Computed values

Calculations on gaseous FeCpMe(CO) (name: carbonyl(cyclopentadienyl)(methyl)iron) with binary-encounter-Bethe (BEB) theory on G0W0 levels//ωB97X-D3(BJ) (remark: not checked against measurements) yield a Maxwellian electron-impact ionization rate coefficient at T<sub>e</sub> = 2 eV of 8.4e-16 m³/s, a Maxwellian electron-impact ionization rate coefficient at T<sub>e</sub> = 3 eV of 5.5e-15 m³/s, a Maxwellian electron-impact ionization rate coefficient at T<sub>e</sub> = 5 eV of 3.1e-14 m³/s and a Maxwellian electron-impact ionization rate coefficient at T<sub>e</sub> = 10 eV of 1.5e-13 m³/s. Calculations on a Sc–C defect pair (Sc<sub>Zr</sub>–C<sub>O</sub>) in monoclinic ZrO<sub>2</sub> (#14) (ground-state configuration in each charge state) with r²SCAN (remark: the supercell may bias an open shell's anisotropy; not checked against measurements) yield a slope of defect formation energy vs. (001) biaxial tensile strain, charge state +1, Fermi level at VBM of -12 meV/% and a formation energy change per unit tensile strain under [100] uniaxial stress, q = +1, E<sub>F</sub> at the valence band maximum of -37 meV/%. Calculations on Os migration by the vacancy mechanism in Zr (P63/mmc) (on Zr's site, paired with a vacancy of Zr) with r²SCAN yield an Os magnetic moment in the lowest-energy configuration of 0 μB, a ground-state relaxation volume of -26.1 Å³ and a minimum Os-Zr distance in the ground state of 2.81 angstrom. With r2SCAN+rVV10, we obtain for the reaction Mg* + F* + CF3COOH(g) → Mg(CF3COO)* + HF(g) at a top Mg atom (originally bonded to 5 F) on (110) MgF<sub>2</sub> (1.58 nm² slab cell) (remark: not checked against measurements) a ligand uptake energy (negative = exothermic) of -0.46 eV. Calculations on the band of the rock of CH3 bonded to Si (mixed with the antisymmetric Si-C stretch of CH3 bonded to Si; the 2nd highest in wavenumber of 3 such; 2 modes per cell) at the reacting site after the step SiMe3(NMe2) → SiMe3* + NMe2* on bare β-Ga2O3(010) (1.4 nm² cell) with PBEsol (remark: not checked against measurements; the product may have lower forms; rough, from few k-points) yield an in-plane IR intensity per cell (x + y) of 65 km/mol. Calculations on an O atom (bonded to 3 Ga; 2.26 Å from the defect) at an O vacancy (charge +2; the missing O was bonded to 1 In and 2 Ga; nearest metals In at 1.9 Å, Ga at 2.0 Å, Ga at 2.6 Å, Ga at 2.7 Å and In at 3.3 Å) in indium gallium oxide (amorphous, 1 In per 5 Ga) with r²SCAN (remark: not checked against measurements; a learned potential made the glass; includes a lasting rearrangement of the glass; without the cell's charged background, about 0.2 eV higher per unit of positive charge; with the core hole its sign may differ) yield an O 1s XPS binding energy shift (initial-state approximation) referenced to the mean of all O sites in the defect-free film of 0.15 eV and an initial-state O 1s core-level binding energy shift relative to the same atom in the defect-free structure of 0.07 eV. Calculations on an O atom (bonded to 2 In and 1 Ga; 2.84 Å from the defect) at an O vacancy (charge 0; the missing O was bonded to 2 In and 1 Ga; nearest metals In at 1.4 Å, Ga at 1.8 Å, In at 2.9 Å, In at 3.3 Å and Zn at 3.5 Å) in amorphous 3:1:1 indium-gallium-zinc oxide with LAK on r2SCAN geometries (remark: such values missed their lab check; a learned potential made the glass; includes a lasting rearrangement of the glass) yield a ¹⁷O quadrupole coupling constant (C_Q) of 5.65 MHz. With optB88-vdW//rev-vdW-DF2, we obtain for the reaction H<sub>2</sub>* → 2 H* on N(CH<sub>3</sub>)<sub>2</sub>-precovered (3.3 nm⁻²), Al/Co-terminated CoAl(110) (slab cell with a surface area of 0.91 nm²) (remark: the same calculation in rev-vdW-DF2 missed its lab check on clean surfaces' barriers; the saddle is mainly another motion than the bond's breaking; the clean surface's value is doubtful) a change in transition-state energy from the clean surface, with both energies relative to the gas of 0.01 eV. Calculations on isolated Ti(ads) at step B (triangular microfacet) of Os(0001) with transition-state theory on r2SCAN+rVV10 (remark: this method missed its lab check on barriers; the prefactor is assumed, and may be tenfold off) yield a frequency per pathway of exchange descent at the step edge at 25 °C of 4.1e-11 s⁻¹, a frequency per pathway of exchange descent at the step edge at 100 °C of 1.7e-06 s⁻¹, a frequency per pathway of exchange descent at the step edge at 250 °C of 0.30 s⁻¹ and a frequency per pathway of exchange descent at the step edge at 400 °C of 240 s⁻¹. Calculations on Mg on Ga's site with added H near the interface of amorphous SiO2 on amorphous InGaZnO4 (2.7 Å into the amorphous InGaZnO4 from interface 1) with TASK (remark: one site in one model; shallow levels aren't counted) yield a q for E<sub>VBM</sub> ≤ E<sub>F</sub> ≤ E<sub>CBM</sub> in a-InGaZnO<sub>4</sub> of 0.00 e. With RPBE//PBE0-D3(BJ), we obtain for the gas-phase reaction CH3C(CH3)NCHCH2 → CH3C(CH3)NH + C2H2 (remark: not checked against measurements) a ΔH<sub>r</sub>(T = 298 K) of 135.5 kJ/mol. Calculations on the reaction Si-H* + Al(NMe2)3 → Si-Al(NMe2)2* + HNMe2 (ligand exchange on a hydrogen-ended surface) on Si(100)-(2×1), with one H on each dimer atom (1.18 nm² cell) with transition-state theory on rev-vdW-DF2//r2SCAN+rVV10 (remark: not checked against measurements) yield a log_10 k(100 °C) for barrier crossing by the adsorbed reactant (k in s⁻¹) of 3.4, a log_10 k(200 °C) for barrier crossing by the adsorbed reactant (k in s⁻¹) of 5.4, a log_10 k(300 °C) for barrier crossing by the adsorbed reactant (k in s⁻¹) of 6.7 and a log_10 k(400 °C) for barrier crossing by the adsorbed reactant (k in s⁻¹) of 7.7.